- tetragonal BaHo2PdO5 in No. 127: mTASK largest on-site spin moment 3.902 μB
- cubic barium dysprosium niobate (Ba2DyNbO6) in No. 225: HSE06 largest on-site spin moment 4.902 μB
- rhombohedral InNiO3 in No. 161: HISS largest on-site spin moment 1.286 μB
- Mg15PTe16 in R3m: PBEsol+SOC largest on-site spin moment 0.266 μB, magnitude of the largest atomic orbital magnetic moment 0.001 μB
- rhombohedral Ba2PdSe in No. 166, neutral barium monovacancy, 28-atom supercell: mBEEF largest on-site spin moment 0.202 μB
- rhombohedral PdNiF6 in No. 148, (11-20) face, thickness t = 7.4 Å: HSE06 largest on-site spin moment 1.795 μB
- triclinic potassium manganese trichloride (KMnCl3) in No. 2: PBEsol largest on-site spin moment 4.145 μB [measured: KMnCl3 (β, Pnma): ordered moment 3.78 μB (for Mn, spiral magnetic structure)]
- monoclinic V2CdBr6 in No. 12: LDA (remark: not the ground state) largest on-site spin moment 2.593 μB
- monoclinic GdO2 in No. 12: LDA+U+SOC largest on-site spin moment 6.809 μB, magnitude of the largest atomic orbital magnetic moment 0.014 μB
- Ba2CaRuO6 in Fm-3m, (110) surface, 5.9 Å film: vdW-DF2 (remark: not the ground state) largest on-site spin moment 1.161 μB
- monoclinic Ca2CuF8 in No. 12, (100) face, thickness t = 13.3 Å: PBEsol+D3(BJ) largest on-site spin moment 0.546 μB
- cubic Cs2CrF6 in No. 225, (110) face, thickness t = 12.6 Å: N12-SX largest on-site spin moment 1.806 μB